Computed values

Ruddlesden–Popper Zr₂Ba₃O₇; a calculation of effective masses (r²SCAN on HSE06's structure, without spin-orbit coupling) (remark: or more); maximum directional electron effective mass: 50 m₀
ScBeLa₃S₇ [P6₃]; a calculation of effective masses (r²SCAN on HSE06's structure, without spin-orbit coupling) (remark: or more); maximum directional electron effective mass: 50 m₀